According to r²SCAN+rVV10, the reaction O-Ru(C5H5)* + O3 → O-Ru(C5H5O3)* (oxidant's insertion; following O-H* + RuCp2 → O-Ru(C5H5)* + CpH; the grafted Ru is bonded to one O and one OH of the surface) on α-cristobalite SiO2(101) with 4.9 single silanols per nm² (1.63 nm² cell) (remark: its electronic state is in doubt) has a ZPE contribution to the saddle-point energy relative to the separated reactants of 0.04 eV.
According to r²SCAN+rVV10, the reaction W-O + H2 → W-H + H-O of one molecule with one W-O bond in WO3 (amorphous) (site selected as typical, W–O distance 1.83 Å, first shell of 6 O for the attacked W and 2 W for the leaving O, W–O–W = 112°) (remark: a learned potential made the glass; its cells are open ones, with large voids; reducing the cations instead may be far more favourable; the attacked bond doesn't fully break) has a ZPE(TS) − ZPE(free gas) − ZPE(empty glass) of 0.12 eV and a zero-point energy correction to the reaction energy (relative to the free gas and the empty glass) of 0.27 eV.
At the r²SCAN+rVV10 level, the reaction P=O + H2 → P(H)-OH of one molecule with one P=O bond in P-doped silica glass (PSG, atomic P/Si = 1/8, Si32P4O74 supercell) (attack on P with 4 O ligands, at one double bond of length 1.46 Å selected for a low TS, its O attached to 1 P) (remark: the glass is a bond-switching model; other bonds change too; the highest of 2 saddles; rough, as the saddle's unstable mode wasn't resolved) shows a ZPE(TS) − ZPE(free gas) − ZPE(empty glass) of 0.27 eV.
According to r²SCAN+rVV10, the reaction Al-O + HBr → Al-Br + H-O of one molecule with one Al-O bond in Al3O3N (amorphous) (for one typical Al–O bond of length 1.84 Å, Al bound to 4 O and 1 N, departing O bound to 3 Al, Al–O–Al angles of 95° and 122° to this bond) (remark: a learned potential made the glass; other bonds change too; the attacked bond doesn't fully break) has a ZPE(TS) − ZPE(free gas) − ZPE(empty glass) of 0.01 eV and a zero-point energy correction to the reaction energy (relative to the free gas and the empty glass) of 0.17 eV.
At the r²SCAN+rVV10 level, the reaction B-O + HCl → B-Cl + H-O of one molecule with one B-O bond in BSG (Si30B8O72, B:Si = 4:15) (for one 1.36 Å B–O bond chosen for a low-energy transition state, attacked B bonded to 3 O, leaving O bonded to 1 B and 1 Si with a bond angle of 138°) (remark: the glass is a bond-switching model; the attacked bond doesn't fully break) shows a ZPE(TS) − ZPE(free gas) − ZPE(empty glass) of 0.00 eV and a zero-point energy correction to the reaction energy (relative to the free gas and the empty glass) of 0.13 eV.
According to r²SCAN+rVV10, the reaction Ti-O + NH3 → Ti-NH2 + H-O of one molecule with one Ti-O bond in TiSi2O6 (amorphous) (reaction at Ti in 4-fold O coordination, cleaving a representative 1.79 Å bond to O that links 1 Si and 1 Ti at an angle of 129°) (remark: a learned potential made the glass; the attacked bond doesn't fully break) has a ZPE(TS) − ZPE(free gas) − ZPE(empty glass) of -0.03 eV.
At the r²SCAN+rVV10 level, the reaction Si-O + NH3 → Si-NH2 + H-O of one molecule with one Si-O bond in amorphous Zn2SiO4 (at one 1.61 Å bond picked as typical, with the attacked Si bonded to 4 O, and the leaving O to 1 Si and 2 Zn at angles of 108° and 143° to the bond) (remark: a learned potential made the glass; other bonds change too; the attacked bond doesn't fully break) shows a ZPE(TS) − ZPE(free gas) − ZPE(empty glass) of 0.07 eV and a zero-point energy correction to the reaction energy (relative to the free gas and the empty glass) of 0.14 eV.
According to r²SCAN+rVV10, the reaction Mg-O + H2 → Mg-H + H-O of one molecule with one Mg-O bond in MgSiO3 (amorphous) (one site picked for a low TS, d(Mg–O) = 1.91 Å, CN(attacked Mg) = 5 O, CN(leaving O) = 1 Si + 2 Mg, angles to the bond at O = 88°, 170°) (remark: a learned potential made the glass; other bonds change too; rough, as the saddle's unstable mode wasn't resolved; the attacked bond doesn't fully break) has a ZPE(TS) − ZPE(free gas) − ZPE(empty glass) of 0.15 eV.
According to r²SCAN+rVV10, the reaction Si-Si + CH3OH → Si-OCH3 + H-Si of one molecule with one Si-Si bond in a-Si:H with 10 at.% H (H12Si108 model) (d(Si–Si) = 2.29 Å for a single typical bond, attacked Si: 2 H, 2 Si, leaving Si: 4 Si at 101/103/132° to the bond) (remark: a learned potential made the glass; other bonds change too; some cells of the glass have a lower form; the highest of 2 saddles; the attacked bond doesn't fully break; a higher saddle may lie on the way) has a ZPE(TS) − ZPE(free gas) − ZPE(empty glass) of -0.11 eV.
At the r²SCAN+rVV10 level, the reaction As-Se + HCl → As-Cl + H-Se of one molecule with one As-Se bond in As2Se3 (amorphous) (at one 2.43 Å bond selected for low transition-state and product energies, attacked As coordinated by 3 Se, leaving Se by 2 As, As–Se–As angle 88°) (remark: a learned potential made the glass; the highest of 2 saddles; a higher saddle may lie on the way) shows a ZPE(TS) − ZPE(free gas) − ZPE(empty glass) of -0.01 eV.